Computed values

Ga2 La1 Mg2 (P4/mmm) by r2SCAN meta-GGA -> interband ε$_2$ at 0.5 eV 52, interband ε$_2$ at 0.75 eV 34, interband ε$_2$ at 1 eV 22, interband ε$_2$ at 1.25 eV 34, interband ε$_2$ at 1.5 eV 27, interband ε$_2$ at 2 eV 13
C3 Hf2 Zr1 (Pnma) by r2SCAN meta-GGA -> interband ε$_2$ at 3 eV 10, interband ε$_2$ at 5 eV 9.2